DFT results

formula	space group	case	functional	remark	result	observed
SnGe2S3Se3	P31m	free-standing 2D crystal, 2 layers	PBE+D3(BJ)	doubtful	E_vac − E_CBM 5.35 eV	-
Ge2SbGaTe5	P3m1	neutral missing tellurium atom (next to 3 Ga), 36-atom cell	rev-vdW-DF2	-	average DOS within approximately ±0.4 eV of the Fermi level 0.320 states/eV per atom	-
L10 CoPt	-	(110)-oriented surface, 9.5 Å film	PBE	-	work function φ 5.05 eV	-
wurtzite aluminum arsenide	P6_3mc	(10-10)-oriented surface, 10.4 Å film	rSCAN	-	E_vac − E_CBM 3.74 eV	AlAs (F-43m): electron affinity 3.5 eV (300 K)